Simulation summary

r2SCAN+rVV10 predicts that the reaction O-Al(NMe2)2* + H2O → O-Al(NMe2)(OH)* + HNMe2 (co-reactant's ligand exchange; following O-H* + Al(NMe2)3 → O-Al(NMe2)2* + HNMe2; the grafted Al is bonded to one O and one OH of the surface) on hydroxylated α-Al2O3(0001) (15.3 bridging OH nm⁻²) (simulation cell of area 1.37 nm²) has a zero-point correction to the activation barrier (from an intermediate) of -0.01 eV, a zero-point correction to the transition-state energy (relative to the separated reactants) of 0.07 eV, a zero-point correction to the adsorption energy before reaction of 0.08 eV and a zero-point correction to the reaction energy (from the separated reactants to the separated products) of 0.14 eV. r2SCAN+rVV10 gives the reaction O-H* + SnI4 → O-SnI3* + HI (first ligand exchange) on low-cristobalite SiO2(101) carrying 4.9 single (Q³) SiOH groups per 100 Å² (simulation cell of area 1.63 nm²) a zero-point correction to the activation barrier (from the adsorbed state) of -0.08 eV, a zero-point correction to the transition-state energy (relative to the separated reactants) of -0.08 eV, a zero-point correction to the adsorption energy before reaction of 0.01 eV and a zero-point correction to the reaction energy (from the separated reactants to the separated products) of -0.15 eV. r2SCAN+rVV10 predicts that the reaction H2(g) + CH3* → H* + CH4(g) (exchange with a surface group; the molecule's H atom bonds to the surface group's C atom, and the rest of the molecule stays on the surface) at a surface Al atom on otherwise clean AlSb(110) surface (next to an H-covered Sb atom, in-plane cell area 1.61 nm²) has a zero-point correction to the activation barrier (from the adsorbed state) of 0.02 eV, a zero-point correction to the transition-state energy (relative to the separated reactants) of 0.07 eV, a zero-point correction to the adsorption energy before reaction of 0.05 eV and a zero-point correction to the reaction energy (from the separated reactants to the separated products) of 0.16 eV. r2SCAN+rVV10 predicts that the reaction GeH3SiH3(g) → GeH2SiH3* + H* (dissociative adsorption) at two bonded surface atoms (bare Ge and bare Ge) on Ge(110) surface with all other surface sites capped by H (surface supercell of 1.36 nm²) has a zero-point correction to the activation barrier (from the adsorbed state) of -0.03 eV, a zero-point correction to the transition-state energy (relative to the separated reactants) of -0.02 eV, a zero-point correction to the adsorption energy before reaction of 0.01 eV and a zero-point correction to the reaction energy (from the separated reactants to the product) of 0.04 eV. r2SCAN+rVV10 gives the reaction NH3(g) + CH3* → NH2* + CH4(g) (exchange with a surface group; the molecule's H atom bonds to the surface group's C atom, and the rest of the molecule stays on the surface) at a surface Ga atom on GaN(10-10), otherwise clean, with a single Al in the closest top site of the same kind not bonded to the site (next to an H-covered N atom, in-plane cell area 1.32 nm²) a zero-point correction to the activation barrier (from the adsorbed state) of -0.16 eV, a zero-point correction to the transition-state energy (relative to the separated reactants) of -0.02 eV, a zero-point correction to the adsorption energy before reaction of 0.13 eV and a zero-point correction to the reaction energy (from the separated reactants to the separated products) of 0.04 eV. r2SCAN+rVV10 gives the reaction O-H* + Zr(NEtMe)4 → O-Zr(NEtMe)3* + HNEtMe (first ligand exchange) on hydroxyl-covered (0001) face of hexagonal La2O3 with an areal density of 10.0 OH nm⁻² (surface supercell of 1.20 nm²) (remark: crowded by its periodic images) a zero-point correction to the activation barrier (from the adsorbed state) of -0.10 eV and a zero-point correction to the transition-state energy (relative to the separated reactants) of -0.07 eV. r2SCAN+rVV10 predicts that the ligand transfer F* + AlCl2(CH3) → Cl* + AlFCl(CH3), which hands Cl to a top Sn atom (originally bonded to 6 F) on SnF4(001) (1.65 nm² cell) has a zero-point correction to the activation barrier (from the adsorbed state) of -0.01 eV, a zero-point correction to the transition-state energy (relative to the separated reactants) of 0.05 eV, a zero-point correction to the adsorption energy before reaction of 0.06 eV and a zero-point correction to the reaction energy (from the separated reactants to the separated products) of 0.00 eV. r2SCAN+rVV10 predicts that the reaction AsH3(g) → AsH2* + H* (dissociative adsorption; AsH2 goes to the Ge atom and H to the Sn atom) at the two atoms of one dimer (bare Ge and bare Sn) on Ge(001)-(2×1):H surface, apart from the reacting sites (surface supercell of 2.56 nm²) has a zero-point correction to the activation barrier (from the adsorbed state) of -0.10 eV, a zero-point correction to the transition-state energy (relative to the separated reactants) of -0.04 eV, a zero-point correction to the adsorption energy before reaction of 0.07 eV and a zero-point correction to the reaction energy (from the separated reactants to the product) of 0.02 eV. r2SCAN+rVV10 predicts that the reaction H(g) + CH3* → CH4(g) (abstraction by a radical) at a surface C atom on otherwise H-terminated diamond (111) surface (next to an H-covered C atom, in-plane cell area 0.88 nm²) has a zero-point correction to the activation barrier (from the adsorbed state) of 0.03 eV, a zero-point correction to the transition-state energy (relative to the separated reactants) of 0.04 eV, a zero-point correction to the adsorption energy before reaction of 0.01 eV and a zero-point correction to the reaction energy (from the separated reactants to the separated products) of 0.13 eV. r2SCAN+rVV10 gives the reaction CH3* + H* → CH4(g) (recombinative desorption) at two top atoms that face each other across a trough (In-CH3 and N-H) on otherwise clean InN(10-10) surface (surface supercell of 1.61 nm²) a zero-point correction to the activation barrier of -0.14 eV and a zero-point correction to the reaction energy (to the separated products) of -0.05 eV. r2SCAN+rVV10 predicts that the etch step *OH + *OH → *O + H2O(g) (H2O forming from OH and a neighbouring OH; once the site has reacted with 2 HCl) on uncovered (110) surface of TiO2 in the rutile structure (cell area 1.15 nm²) (remark: sensitive to the slab's thickness; the initial surface may have a lower form) has a zero-point correction to the activation barrier of -0.10 eV and a zero-point correction to the reaction energy (to the separated products) of -0.07 eV. r2SCAN+rVV10 predicts that the reaction InMe3 → InMe2* + Me* (dissociative adsorption) on bare monoclinic ZrO2(-111) (1.33 nm² cell) (remark: the saddle may be that of another motion) has a zero-point correction to the activation barrier (from the adsorbed state) of -0.02 eV and a zero-point correction to the transition-state energy (relative to the separated reactants) of -0.02 eV. r2SCAN+rVV10 predicts that the reaction N-H* + B(OiPr)3 → N-B(OiPr)2* + iPrOH (first ligand exchange) on (0001)-oriented beta-Si3N4 with surface concentrations of 6.0 NH2/nm2 and 6.0 NH/nm2 (simulation cell of area 1.50 nm²) has a zero-point correction to the activation barrier (from the adsorbed state) of -0.12 eV, a zero-point correction to the transition-state energy (relative to the separated reactants) of -0.12 eV, a zero-point correction to the adsorption energy before reaction of 0.01 eV and a zero-point correction to the reaction energy (from the separated reactants to the separated products) of 0.00 eV. r2SCAN+rVV10 predicts that the reaction Br* + H* → HBr (ligand's removal by adsorbed hydrogen; following HBr → Br* + H*) on bare Al(111) (1.10 nm² cell) has a zero-point correction to the activation barrier (from the start of the path) of -0.10 eV and a zero-point correction to the reaction energy (to the separated products) of 0.01 eV. r2SCAN+rVV10 predicts that the reaction O-H* + O-Hf(C5H5)(NMe2)2* → (O)2Hf(C5H5)(NMe2)* + HNMe2 (later ligand exchange; following O-H* + HfCp(NMe2)3 → O-Hf(C5H5)(NMe2)2* + HNMe2; the grafted Hf is bonded to one O of the surface) on amorphous Ta2O5 with 4.7 OH per nm² (1.27 nm² cell) (remark: one patch of a glass that a learned potential made; the starting surface has a lower form) has a zero-point correction to the activation barrier of -0.07 eV and a zero-point correction to the reaction energy (to the separated products) of 0.01 eV. r2SCAN+rVV10 gives the reaction Bi (second layer) + Si (top layer) → Bi (top layer) + Si (second layer) (direct exchange between the top two layers; the two bonded atoms swap places directly, with no adatom or vacancy to help) on clean Si(001)-(2×1) under +3.0% biaxial strain (surface supercell of 2.51 nm²) (remark: a bare dimer is flat rather than buckled in some state; its electronic state is in doubt; on this stretched face a flat dimer may be lower) a zero-point correction to the activation barrier (from an intermediate) of -0.02 eV and a zero-point correction to the reaction energy of 0.02 eV.